First-principles data

When the reaction SiH4(g) → SiH3* + H* (dissociative adsorption) at the two atoms of one dimer (bare Si and bare Si) on clean Si(001)-2×1 (2.36 nm² cell) is calculated with r²SCAN+rVV10, the Si-Si distance at the transition state (a bond that the reaction forms) is 2.80 Å, the H-Si distance at the transition state (a bond that the reaction forms) is 1.61 Å, the Si-H distance at the transition state (a bond that the reaction breaks) is 1.72 Å and the lower bound on the transition state's imaginary frequency is 170 cm-1.
When the gas-phase dissociative electron attachment e⁻ + BMeI2 → BI2 + CH3⁻ is calculated with CCSD(T)//ωB97X-D3(BJ) (remark: not checked against measurements), the thermochemical threshold energy at 0 K is 4.25 eV.
We ran DFT (PBEsol) on anatase TiO2 co-doped with 2 Al substituting for Ti and 2 interstitial Li per 8 formula units (lowest arrangement found, stress-free, space group P-4m2, the ideal anatase cell's axes a ≤ b) (remark: the same calculation in PBEsol on the r2SCAN+rVV10 structure missed its lab check) and found that its optical permittivity along a is 6.08, its optical permittivity along b is 6.08 and its optical permittivity along c is 5.22.
We ran r²SCAN+rVV10 on the reaction B-N + H2O → B-OH + H-N of one molecule with one B-N bond in amorphous SiBCN with 8% H (modelled as Si28B24N54C8H10) (at one 1.45 Å bond picked for a low transition state, with the attacked B bonded to 3 N, and the leaving N to 1 H and 2 B at angles of 104° and 118° to the bond) (remark: not checked against measurements; the glass is a bond-switching model; other bonds change too; this glass's gap and easiest reactions may be those of defects) and found that its energy of the molecule beside the bond before it reacts (relative to the free gas and the empty glass) is -1.10 eV.
When planar-constrained hexagonal h-AlN with 27.1% of the cations replaced by Sc (clamped to the wurtzite phase's (0001) plane at -1% biaxial strain, one quasi-random Al35Sc13N48 cell) is calculated with DFT-LDA (remark: the same calculation in HSE06 missed its lab check), the calculated band gap (counting any defect levels) is 1.49 eV.
When CH2CHCH2 adsorbed on Mo(111) is calculated with rev-vdW-DF2 (remark: this method missed its lab check), the formation energy (against CH4(g) and H2(g)) is 1.60 eV.
We ran r2SCAN meta-GGA on a free-standing 1.13 nm thick (110) film of MoSi2 (I4/mmm) (5 atomic layers, with 5.6 O atoms/nm² adsorbed in an ordered layer on the top face, 300 K, current along [1-10]) (remark: not checked against measurements) and found that its ballistic conductance per width is 3.84 G₀/nm, its ballistic conductance per cross-sectional area is 0.263 ×10¹⁵ S/m², its ratio to the bulk's ballistic conductance per area is 2.33, its ratio to the bulk's conductivity (at the same constant relaxation time) is 1.38 and its ratio to the clean film's ballistic conductance (along the same crystal direction) is 0.687.
When the reaction Si* + F* + SiCl4(g) → SiCl* + SiFCl3(g) at a top Si atom (originally bonded to 3 N and 1 F) on Si3N4(0001) (beta phase) with surface concentrations of 6.0 × 10¹⁴ F/cm² and 6.0 × 10¹⁴ NH/cm² (1.50 nm² cell) is calculated with rev-vdW-DF2//r²SCAN+rVV10 (remark: not checked against measurements), the reaction energy of the ligand's uptake is 0.11 eV.